Simulation summary

Sr8Mg2In (space group Imm2) | r²SCAN | average atomic basin volume of strontium from Bader analysis 30.6 Å^3 | average atomic basin volume of magnesium from Bader analysis 83.7 Å^3 | average atomic basin volume of indium from Bader analysis 76.9 Å^3
cubic lanthanum oxyfluoride (space group F-43m) | r²SCAN | average atomic basin volume of lanthanum from Bader analysis 18.1 Å^3 | average atomic basin volume of oxygen from Bader analysis 16.6 Å^3 | average atomic basin volume of fluorine from Bader analysis 12.6 Å^3
InTaS2 (space group P63/mmc) | r²SCAN | average atomic basin volume of indium from Bader analysis 27.0 Å^3 | average atomic basin volume of tantalum from Bader analysis 12.9 Å^3 | average atomic basin volume of sulfur from Bader analysis 21.9 Å^3
ZrIrSn (space group F-43m) | r²SCAN | average atomic basin volume of zirconium from Bader analysis 14.7 Å^3 | average atomic basin volume of iridium from Bader analysis 27.1 Å^3 | average atomic basin volume of tin from Bader analysis 22.6 Å^3
SrAu2InAl (space group P4/nmm) | r²SCAN | average atomic basin volume of strontium from Bader analysis 19.2 Å^3 | average atomic basin volume of gold from Bader analysis 31.6 Å^3 | average atomic basin volume of indium from Bader analysis 23.1 Å^3 | average atomic basin volume of aluminum from Bader analysis 9.0 Å^3
Ti12Zn3Sn (space group Pmmm) | r²SCAN | average atomic basin volume of titanium from Bader analysis 14.2 Å^3 | average atomic basin volume of zinc from Bader analysis 22.1 Å^3 | average atomic basin volume of tin from Bader analysis 27.4 Å^3
Fe2HfSb (space group Fm-3m) | r²SCAN | average atomic basin volume of iron from Bader analysis 13.5 Å^3 | average atomic basin volume of hafnium from Bader analysis 13.4 Å^3 | average atomic basin volume of antimony from Bader analysis 20.1 Å^3
BaY2GeN4 (space group Cmcm) | r²SCAN | average atomic basin volume of barium from Bader analysis 23.1 Å^3 | average atomic basin volume of yttrium from Bader analysis 13.1 Å^3 | average atomic basin volume of germanium from Bader analysis 9.4 Å^3 | average atomic basin volume of nitrogen from Bader analysis 16.3 Å^3
GaZr4Se8 (space group R-3m) | r2SCAN+rVV10 | average atomic basin volume of gallium from Bader analysis 17.5 Å^3 | average atomic basin volume of zirconium from Bader analysis 13.6 Å^3 | average atomic basin volume of selenium from Bader analysis 32.6 Å^3
ordered CaIn0.75Al0.25 (space group P4/mmm) | r²SCAN | average atomic basin volume of calcium from Bader analysis 15.5 Å^3 | average atomic basin volume of indium from Bader analysis 40.6 Å^3 | average atomic basin volume of aluminum from Bader analysis 37.6 Å^3
LaMg5Ir2 (space group Immm) | r²SCAN | average atomic basin volume of lanthanum from Bader analysis 24.3 Å^3 | average atomic basin volume of magnesium from Bader analysis 9.1 Å^3 | average atomic basin volume of iridium from Bader analysis 50.1 Å^3
YNiGa2 (space group Cmcm) | r²SCAN | average atomic basin volume of yttrium from Bader analysis 15.5 Å^3 | average atomic basin volume of nickel from Bader analysis 16.1 Å^3 | average atomic basin volume of gallium from Bader analysis 18.5 Å^3
CaYGa (space group Cmcm) | r²SCAN | average atomic basin volume of calcium from Bader analysis 24.2 Å^3 | average atomic basin volume of yttrium from Bader analysis 33.7 Å^3 | average atomic basin volume of gallium from Bader analysis 32.0 Å^3
BaLa3Cr3TiO12 (space group P2/c) | r2SCAN+U | average atomic basin volume of barium from Bader analysis 19.9 Å^3 | average atomic basin volume of lanthanum from Bader analysis 17.4 Å^3 | average atomic basin volume of chromium from Bader analysis 7.3 Å^3 | average atomic basin volume of titanium from Bader analysis 6.7 Å^3 | average atomic basin volume of oxygen from Bader analysis 11.6 Å^3
Mg3Cu13 (space group P4mm) | r²SCAN | average atomic basin volume of magnesium from Bader analysis 5.2 Å^3 | average atomic basin volume of copper from Bader analysis 14.2 Å^3
NaLi3U2Se6 (space group C2/m) | r²SCAN | average atomic basin volume of sodium from Bader analysis 9.2 Å^3 | average atomic basin volume of lithium from Bader analysis 4.2 Å^3 | average atomic basin volume of uranium from Bader analysis 20.8 Å^3 | average atomic basin volume of selenium from Bader analysis 36.9 Å^3
GdCl3 (space group Cmcm) | r2SCAN+rVV10 | average atomic basin volume of gadolinium from Bader analysis 15.8 Å^3 | average atomic basin volume of chlorine from Bader analysis 26.8 Å^3
C7H6AgF3N4O3S (space group P21) | r2SCAN+rVV10 | average atomic basin volume of fluorine from Bader analysis 15.1 Å^3
Eu2Cd2As3 (space group C2/m) | r2SCAN+rVV10 | average atomic basin volume of europium from Bader analysis 20.6 Å^3 | average atomic basin volume of cadmium from Bader analysis 21.0 Å^3 | average atomic basin volume of arsenic from Bader analysis 30.0 Å^3
InNp2F8 (space group C2/m) | r2SCAN+U | average atomic basin volume of indium from Bader analysis 26.8 Å^3 | average atomic basin volume of neptunium from Bader analysis 16.6 Å^3 | average atomic basin volume of fluorine from Bader analysis 14.4 Å^3
MgAu2Sn (space group Cmcm) | r²SCAN | average atomic basin volume of magnesium from Bader analysis 5.8 Å^3 | average atomic basin volume of gold from Bader analysis 26.0 Å^3 | average atomic basin volume of tin from Bader analysis 21.1 Å^3
Y6O5F8 (space group P1) | r²SCAN | average atomic basin volume of yttrium from Bader analysis 12.2 Å^3 | average atomic basin volume of oxygen from Bader analysis 14.1 Å^3 | average atomic basin volume of fluorine from Bader analysis 13.1 Å^3
LaAu4Ga4 (space group P42/nmc) | r²SCAN | average atomic basin volume of lanthanum from Bader analysis 23.7 Å^3 | average atomic basin volume of gold from Bader analysis 23.5 Å^3 | average atomic basin volume of gallium from Bader analysis 14.7 Å^3
Ti7GaN2 (space group Fm-3m) | r²SCAN | average atomic basin volume of titanium from Bader analysis 13.2 Å^3 | average atomic basin volume of gallium from Bader analysis 24.7 Å^3 | average atomic basin volume of nitrogen from Bader analysis 11.7 Å^3